Computed values

low-quartz SiO$_{2}$ (0001) surface capped with F at 9.7 atoms per nm², etch step (*O)2SiF2 + CH3F(g) → (*O)SiF3 + *OCH3 (CH3F breaking the Si-O back bond), in-plane cell area of 1.44 nm²
functional: rev-vdW-DF2//r2SCAN+rVV10
remark: not checked against measurements
adsorption energy before reaction (negative if bound): -0.18 eV
reaction energy (from the separated reactants to the product): 0.51 eV
reaction energy (from the separated reactants to the product, at the best site found): 0.42 eV

amorphous phase of InGaZnO$_{4}$ (3 K/ps quench), In atom (neighbours O at 2.04, 2.08, 2.17, 2.17 and 2.32 Å; nearest metal In at 3.15 Å; 4.93 Å from the defect) at an O vacancy (charge +1; the missing O was bonded to 1 In, 1 Ga and 2 Zn; nearest metals Zn at 1.9 Å, Ga at 2.0 Å, In at 2.5 Å, Zn at 2.9 Å and Ga at 3.7 Å)
functional: LAK on r2SCAN geometries
remark: not checked against measurements; a learned potential made the glass; the isotropic part lacks core polarization; this form is never the stable one in HSE06
isotropic ¹¹⁵In hyperfine coupling: 109 MHz
principal ¹¹⁵In hyperfine value (smallest in size): 105 MHz
principal ¹¹⁵In hyperfine value (middle in size): 105 MHz
principal ¹¹⁵In hyperfine value (largest in size): 117 MHz